DFT results

Ni2Ti6N [C2/m], (100) surface plane, 10.1 Å film by HSE06 (remark: doubtful: it includes the strain energy of another functional's geometry) => surface energy 2.49 J/m²
PtTaSe3Te [Cm], ultrathin sheet, 3 layers by HSE06+D3(BJ) (remark: doubtful) => work function 4.28 eV
InPd2Sr [P6_3/mmc], (11-20) surface plane, 9.2 Å film by r2SCAN+SOC => work function 3.55 eV
BaRhCu2 [R3m], neutral Rh-on-Cu antisite (site 2 of 2), 32-atom cell by r2SCAN (remark: doubtful: the average over energy may be far from the value at the Fermi level itself, and can even change the other way) => density of states within about 0.4 eV of the Fermi level 0.550 states/eV per atom